Calculated properties

crystal  case  theory  remark  Cd 3d core-level binding energy shift from the defect-free crystal [eV]
cubic cadmium telluride  iodine on the tellurium site, charge +1, atom: Cd with 3 Te at 2.79 to 2.80 Å and 1 I at 3.11 Å, 3.1 Å from the defect  HSE06 ΔSCF on r2SCAN geometries  such values missed their lab check, which had only other elements  0.55